With r2SCAN meta-GGA, we obtain for Co3Al (space group Fm-3m) a magnetization M of 1.22 μ_B/atom.
Calculations on CeAsTe (space group Pnma) with DFT (PBE) yield a magnetization M of 0.00 μ_B/atom.
Calculations on LiGeN (space group P3m1) with vdW-DF-cx yield a magnetization M of 0.00 μ_B/atom.
With r²SCAN+rVV10, we obtain for TlAl₃TeO₈ (space group R-3m) a magnetization M of 0.00 μ_B/atom.
With r2SCAN meta-GGA, we obtain for Eu2ReH7 (space group Fmm2) a magnetization M of 1.40 μ_B/atom.
Calculations on strontium titanium trioxide (space group Ima2) with r2SCAN meta-GGA yield a magnetization M of 0.00 μ_B/atom.
Calculations on PuFe2Si2 (space group C2/m) with r2SCAN meta-GGA yield a magnetization M of 0.00 μ_B/atom.
Calculations on Ba₂HgAs₂ (space group Ibam) with r²SCAN+rVV10 yield a magnetization M of 0.00 μ_B/atom.
Calculations on Li₂EuSb₂ (space group P4/nmm) with DFT (PBE) yield a magnetization M of 0.00 μ_B/atom.
Calculations on PbAl₂Sb₂O₇ (space group R32) with r2SCAN meta-GGA yield a magnetization M of 0.00 μ_B/atom.
With r2SCAN meta-GGA, we obtain for Cr₂SiB₂ (space group Cmmm) a magnetization M of 0.00 μ_B/atom.
Calculations on BaGe₆ (space group R-3c) with r2SCAN meta-GGA yield a magnetization M of 0.00 μ_B/atom.
With r2SCAN meta-GGA, we obtain for K₂NiPdF₆ (space group Fm-3m) a magnetization M of 0.00 μ_B/atom.
Calculations on LaMnO3 (space group R-3c) with r²SCAN+U yield a magnetization M of 0.80 μ_B/atom.
With DFT (PBE), we obtain for Ba₃Ru₄As₄ (space group I-43m) a magnetization M of 0.00 μ_B/atom.
With r2SCAN meta-GGA, we obtain for ScZrN₂ (space group P4/mmm) a magnetization M of 0.00 μ_B/atom.